First-principles data

According to BLYP, W_In in CuAu-type CuInS2 (substitution level 1/8) (remark: doubtful: it includes the strain energy of another functional's geometry) has an energy of substitution of 1.9 eV.

According to DFT-LDA, Cd substituting for Bi in FeBi2 (I4/mcm) (1 in 16) (remark: doubtful: it includes the strain energy of another functional's geometry) has an energy of substitution of -0.3 eV.

According to optB88-vdW, Cd substituting for In in In2GaAlTe4 (I-42m) (1 in 8) has a calculated energy gap between occupied and unoccupied states of 0.000 eV.

According to hybrid DFT (HSE06), Sr substituting for La in LaBiTe (Pnma) (1 in 8) has a calculated largest energy gap near the Fermi level of 0.574 eV and a calculated energy gap between occupied and unoccupied states of 0.000 eV.

At the DFT (PBEsol) level, a neutral Ti vacancy (site 2 of 3) in Ti3Ta4SiC4 (P3m1) (48-atom cell, from the pure elements) shows a defect formation energy of 4.8 eV.

According to r²SCAN+D3(BJ), a neutral N interstitial in Y2Nb2C3 (P-1) (35-atom cell, from the pure elements) has a defect formation energy of -2.8 eV.

At the hybrid DFT (HSE06) level, BaO2 (Cmce, orthorhombic) shows a calculated largest energy gap near the Fermi level of 4.417 eV and a calculated energy gap between occupied and unoccupied states of 4.417 eV.

At the DFT (PBEsol) level, UAs2(1 0 0) surface (P4/nmm, tetragonal) (3.9 Å slab) shows a mean NN distance of 2.732 angstrom, a slab thickness between the outermost nuclei of 2.463 angstrom and a minimum distance between any two atoms of 2.732 angstrom.